Calculated properties

* rhombohedral Al1 In1 P1 Sb1 in R3m, +2.4% [1-100] uniaxial strain, lateral dimensions fixed: HSE E_strain 5.374 meV per atom, σ_uniaxial (tensile > 0) 2.545 GPa
* Mg3AlGaSe6 in R3m, +3% uniaxial strain along [1-100]: r²SCAN+D3(BJ) E_strain 3.427 meV per atom, σ_uniaxial (tensile > 0) 1.507 GPa
* trigonal In1 N3 Sc1 Y1 in P3m1, biaxial ε∥ = -2%, (0001) plane: DFT-LDA E_strain 13.84 meV per atom, mean in-plane stress σ∥ (positive = tensile) -9.263 GPa
* cubic F6 Rb1 Tc1 in Fm-3m, biaxial ε∥ = +3%, (110) plane: r²SCAN+rVV10 E_strain 2.480 meV per atom, mean in-plane stress σ∥ (positive = tensile) 0.475 GPa
* triclinic S1 Se4 Sn2 Te3 Ti2 in P1, +2.4% [010]/[001] shear strain: GGA-PBEsol E_strain 0.512 meV per atom, τ 0.226 GPa
* orthorhombic C1 Si7 in Amm2, biaxial ε∥ = -3%, (010) plane: MACE-MPA-0 (machine-learned potential) E_strain 14.76 meV per atom, mean in-plane stress σ∥ (positive = tensile) -4.383 GPa
* trigonal As3 B2 Ga4 Sb3 in P3m1, biaxial ε∥ = +1%, (0001) plane: r²SCAN E_strain 1.954 meV per atom, mean in-plane stress σ∥ (positive = tensile) 1.369 GPa
* BaSrAl2Ga2O8 in P-3, +1% biaxial strain in the (0001) plane, other dimensions held: PET-MAD-S 1.6 (machine-learned potential) E_strain 2.420 meV per atom, mean in-plane stress σ∥ (positive = tensile) 2.709 GPa
* monoclinic Ca1 P1 Zn1 in C2/m, +3% [010] uniaxial strain, lateral dimensions fixed: r²SCAN E_strain 6.156 meV per atom, σ_uniaxial (tensile > 0) 2.986 GPa
* BaSr3O4 in Pm-3m, -2% biaxial strain in the (001) plane: LDA+SOC E_strain 9.932 meV per atom, mean in-plane stress σ∥ (positive = tensile) -4.839 GPa
* B2 MnPd in Pm-3m, -2.4% biaxial strain in the (001) plane: r²SCAN (remark: not the ground state; doubtful) E_strain -8.363 meV per atom
* triclinic Hg4 Pb2 S3 Se3 in P1, biaxial ε∥ = +2%, (001) plane: BEEF-vdW (remark: doubtful: it relaxed to a cell whose proportions differ from the given one's by over 8%) E_strain 0.649 meV per atom, mean in-plane stress σ∥ (positive = tensile) 0.143 GPa
* rhombohedral La2 O6 Sn1 Sr1 in R-3, -4.5% [11-20] uniaxial strain, lateral dimensions fixed: PET-OMat-S (machine-learned potential) E_strain 20.12 meV per atom, σ_uniaxial (tensile > 0) -9.070 GPa
* Ga3AlPSb3 in Cm, +1% biaxial strain in the (010) plane: r²SCAN+D4 E_strain 2.211 meV per atom, mean in-plane stress σ∥ (positive = tensile) 1.331 GPa
* orthorhombic As1 B5 N3 P1 in Imm2, biaxial ε∥ = +3%, (100) plane: r²SCAN E_strain 27.14 meV per atom, mean in-plane stress σ∥ (positive = tensile) 16.79 GPa
* rhombohedral magnesium germanium nitride in R-3m, -0.5% [11-20] uniaxial strain: GGA-PBEsol E_strain 0.261 meV per atom, σ_uniaxial (tensile > 0) -2.075 GPa